Experimentally, MnF2 (rutile, P42/mnm) has an ordered moment of 5 μB (for Mn).
Task: estimate the r2SCAN+U result for trigonal MnF2 (manganese(II) fluoride) [#164].
Answer: largest atomic moment 4.31 μB, magnetisation 0.75 T and lead of parallel spins over the best other order -13 meV per magnetic atom

Q: What does r2SCAN give for orthorhombic SmMnB2 [#62] (no spin)?
A: The volume is 12.0 Å³/atom.

Q: What does HSE06 give for La3SbSe3 [P4/nmm]?
A: The calculated band gap is 0.00 eV.

Q: What does a study of an altermagnet's splitting in HSE06 (with r2SCAN+U's k-mesh correction) give for Fe(OH)2F [Cc]?
A: The mean altermagnetic splitting in HSE06 is 0.052 eV.

Q: What does HSE06 give for orthorhombic BaP2O3N2 [#31]?
A: The calculated least direct gap is 6.24 eV.

Q: What does r2SCAN give for YPtSi [P-62m]?
A: The energy of formation is -1.13 eV/atom.

Q: What does PBE give for tetragonal KAu2O4 [#88]?
A: The volume is 16.2 Å³/atom.

Task: estimate the PBE result for rhombohedral Mn3P3N8 [#166].
Answer: largest atomic moment 1.74 μB, magnetisation 0.59 T, size of the spin polarisation at Fermi level 87 % and lead of parallel spins over the best other order 24.7 meV per magnetic atom

Task: estimate the r2SCAN result for Mn5NiRhPd [Immm].
Answer: energy of formation -0.29 eV/atom

Q: What does HSE06 give for AgNO2 [Imm2]?
A: The calculated least direct gap is 3.14 eV.

Task: estimate the r2SCAN+rVV10 result for tetragonal ordered Na0.5Li0.5BeAs [#129].
Answer: volume 15.7 Å³/atom

Task: estimate the a learned potential, on a structure that the potential relaxed and DFT didn't result for trigonal Cs3Zn4As5O18 [#150].
Answer: volume by a learned potential, on a structure that it relaxed and DFT didn't 15.14 Å³ per atom, formation energy by a learned potential, on a structure that it relaxed and DFT didn't -1.673 eV per atom and energy above rivals by a learned potential, on a structure that it relaxed and DFT didn't 125 meV per atom

Q: What does r2SCAN give for Ag2PdBr6 [C2]?
A: The net moment is 0.00 μB/atom.

Q: What does r2SCAN give for rhombohedral ordered Ba0.5Ca0.5CO3 [#148]?
A: The energy of formation is -2.43 eV/atom.

Task: estimate the r2SCAN result for tetragonal Ce2CdSb4 [#115].
Answer: energy of formation -0.86 eV/atom

Task: estimate the r2SCAN+rVV10 result for monoclinic Ba(OH)2·H2O [#6].
Answer: energy above competing phases 35 meV/atom and cohesive energy 4.14 eV/atom

Task: estimate the HSE06 result for orthorhombic MgBe2H6 [#22].
Answer: volume 12.2 Å³/atom

Q: What does r2SCAN+rVV10 give for CaCl2 [Fm-3m]?
A: The lowest optical vibration at Γ is 166 cm⁻¹ and the highest vibration at Γ, with the longitudinal shift is 285 cm⁻¹.

Q: What does r2SCAN give for KBaW2O3N3 [Cmc21]?
A: The density is 7.43 g/cm³ and the cohesive energy is 5.82 eV/atom.

Q: What does PBE0 give for layered alpha-lithium aluminum oxide?
A: The calculated band gap is 9.22 eV.

Task: estimate the r2SCAN result for triclinic CuIrF6 [#2].
Answer: volume 12.2 Å³/atom

Q: What does PBE give for MnInSn [P4/nmm]?
A: The net moment is 0.00 μB/atom.

Task: estimate the r2SCAN result for tetragonal Cu5BSe4 [#121].
Answer: energy of formation -0.03 eV/atom

Task: estimate the r2SCAN+U result for triclinic Na4Fe5O10 [#1].
Answer: energy of formation -1.71 eV/atom